DFT results

Compound  Space group  Functional  Remark  Formation energy referenced to the R3m phases of TaRuNiSi₃ and MoRuNiSi₃ [meV per atom]
monoclinic TaMoRu₂Ni₂Si₆  Cm, no. 8  mBEEF  doubtful: it includes the strain energy of another functional's geometry  2.605